[PBEsol on HSE06 geometries] A-type La2O3, yttrium-yttrium pair (YLa–YLa), charge +1, spin 1/2, about Cs symmetry, nucleus: La with 7 O at 2.35 to 2.74 Å, 4.76 Å from the atom with the most spin (remark: the isotropic part lacks core polarization): isotropic part of the ¹³⁹La hyperfine tensor = -0.85 MHz, b(¹³⁹La) (A∥ = a_iso + 2b) = 6.45 MHz